Simulation summary

1. OH-terminated amorphous SiO₂ (4.1 OH nm⁻²), reaction O-H* + MoO2Cl2 → O-MoO2Cl* + HCl at a full inhibitor layer of acetylacetone (enol) (bound by Hacac → C5H7O2* + H*; 0.7 per nm²), A = 1.45 nm², P = 10 Pa: transition-state theory on r²SCAN+rVV10 (remark: not checked against measurements; one patch of a glass that a learned potential made; the slab has a lower form; with estimated vibrations) lg(r_net / s⁻¹) per site, competing pathways excluded, T = 250 °C 1.9, lg(r_net / s⁻¹) per site, competing pathways excluded, T = 400 °C 1.5, lg(r_net / s⁻¹) per site, competing pathways excluded, T = 550 °C 1.2
2. OH-terminated amorphous Al₂O₃ (7.2 OH nm⁻²), reaction O-H* + Ru(tmm)(CO)3 → O-Ru(CO)3(tmm·H)* (Ru(tmm)(CO)3 = tricarbonyl(trimethylenemethane)ruthenium) at a full inhibitor layer of acetylacetone (enol) (bound by Hacac + OH* → C5H7O2* + H2O; 3.6 per nm²), less one molecule per cell,, A = 1.11 nm², P = 10 Pa: transition-state theory on rev-vdW-DF2//r²SCAN+rVV10 (remark: not checked against measurements; an unconfirmed saddle; one patch of a glass that a learned potential made; the product can fall back, so it assumes a further step that takes 1 s; the slab has a lower form; with estimated vibrations) lg(r_net / s⁻¹) per site, competing pathways excluded, T = 150 °C -21.6, lg(r_net / s⁻¹) per site, competing pathways excluded, T = 250 °C -20.2, lg(r_net / s⁻¹) per site, competing pathways excluded, T = 350 °C -19.2
3. amorphous Si₃N₄, surface groups: 4.3 NH₂/nm² + 4.3 NH/nm², reaction N-H* + MoCl5 → N-MoCl4* + HCl at a full inhibitor layer of butanoic acid (bound by nPrCOOH + NH2* → C4H7O2* + NH3; 4.3 per nm²), less one molecule per cell,, A = 1.16 nm², P = 10 Pa: transition-state theory on optB88-vdW//r²SCAN+rVV10 (remark: not checked against measurements; from a constrained structure, not a true saddle; its edge-sharing tetrahedra may be unusually reactive; one patch of a glass that a learned potential made; the separated products may be too high; the slab has a lower form; the true top may be higher; with estimated vibrations) lg(r_net / s⁻¹) per site, competing pathways excluded, T = 250 °C -4.7, lg(r_net / s⁻¹) per site, competing pathways excluded, T = 400 °C -3.7, lg(r_net / s⁻¹) per site, competing pathways excluded, T = 550 °C -3.3
4. bare (110) face of tungsten, reaction Ta(NMe2)5 → Ta(NMe2)4* + NMe2* (Ta(NMe2)5 = pentakis(dimethylamido)tantalum) at a full inhibitor layer of acetylacetone (enol) (bound by Hacac → C5H7O2* + ½ H2; 2.7 per nm²), A = 1.48 nm², P = 10 Pa: transition-state theory on rev-vdW-DF2//r²SCAN+rVV10 (remark: not checked against measurements; from a constrained structure, not a true saddle; the final products' energy is unknown; with estimated vibrations) lg(r_net / s⁻¹) per site, competing pathways excluded, T = 150 °C -59.6, lg(r_net / s⁻¹) per site, competing pathways excluded, T = 250 °C -49.4, lg(r_net / s⁻¹) per site, competing pathways excluded, T = 350 °C -42.5
5. bare (0001) face of ruthenium, reaction Ru(tmm)(CO)3 → Ru(tmm)(CO)2* + CO* (Ru(tmm)(CO)3 = tricarbonyl(trimethylenemethane)ruthenium) at a full inhibitor layer of iodoethane (bound by EtI → C2H4* + I* + ½ H2; 2.5 per nm²), A = 1.57 nm², P = 10 Pa: transition-state theory on rev-vdW-DF2//r²SCAN+rVV10 (remark: not checked against measurements; from a constrained structure, not a true saddle; the inhibitors move aside, over an unknown barrier; the top may be a constrained point on the way into the layer; with estimated vibrations) lg(r_net / s⁻¹) per site, competing pathways excluded, T = 150 °C -9.4, lg(r_net / s⁻¹) per site, competing pathways excluded, T = 250 °C -7.8, lg(r_net / s⁻¹) per site, competing pathways excluded, T = 350 °C -6.8
6. clean TiN(100) surface, reaction [C5H4N]* + Hf(NMe2)4 → NMe2* + [C5H4N]Hf(NMe2)3* (Hf(NMe2)4 = tetrakis(dimethylamido)hafnium) at a full inhibitor layer of pyridine (bound by pyridine → C5H4N* + ½ H2; 4.5 per nm²), less one molecule per cell,, A = 1.78 nm², P = 10 Pa: transition-state theory on rev-vdW-DF2//r²SCAN+rVV10 (remark: not checked against measurements; from a constrained structure, not a true saddle; its electronic state is in doubt; the final products' energy is unknown; with estimated vibrations) lg(r_net / s⁻¹) per site, competing pathways excluded, T = 150 °C -42.1, lg(r_net / s⁻¹) per site, competing pathways excluded, T = 250 °C -35.5, lg(r_net / s⁻¹) per site, competing pathways excluded, T = 350 °C -30.9
7. OH-terminated amorphous HfO₂ (6.7 OH nm⁻²), reaction OH* + aniline → NHPh* + H2O, A = 1.19 nm², P = 10 Pa: transition-state theory on optB88-vdW//r²SCAN+rVV10 (remark: r2SCAN+rVV10 missed its lab check on sticking probabilities; one patch of a glass that a learned potential made) lg(r_net / s⁻¹) per site, competing pathways excluded, T = 150 °C -1.9, lg(r_net / s⁻¹) per site, competing pathways excluded, T = 250 °C 0.3, lg(r_net / s⁻¹) per site, competing pathways excluded, T = 350 °C 0.7, lg(r_net / s⁻¹) per site, competing pathways excluded, T = 450 °C 0.9